Simulation summary

Crystal; Space group; Case; Theory; Remark; Result
GaB₃N₂Sb₂; P3m1; -; PET-OMat-S (machine-learned potential); doubtful: it includes the strain energy of another functional's geometry; heat of formation 0.35 eV/atom
Ta₂CrN₃; P6̄2m; at p = 9 GPa; LAK; -; V/N 10.8 Å3/atom
HfTaC2; P4/mmm; -; AM05; -; "single-crystal elastic constant C13 107.4 GPa; single-crystal elastic constant C33 710.7 GPa; single-crystal elastic constant C44 193.7 GPa"
B1 AgF; -; -; PBEsol; doubtful; electronic density of states near the Fermi level (within about 0.2 eV) 0.239 states/eV per atom
Ga₅SbP₂As₄; R3; -; MACE-MPA-0 (machine-learned potential); -; frequency of the lowest Γ-point optical mode (negative values denote imaginary frequencies) 46.82 cm-1
ordered Hg₀.₅Zn₀.₅Se; P3̄m1; -; r²SCAN+D3(BJ); -; conduction-band effective mass 0.13 mₑ
ordered Zr₀.₆Ti₀.₄O₂; I4/mmm; at p = 4.5 GPa; rigid-ion Morse (force field); -; V/N 10.5 Å3/atom
Mo₃Pd; Pm3̄m; -; EAM (force field); without LO-TO splitting; highest phonon wavenumber at q = 0 (without LO–TO splitting) 197 cm-1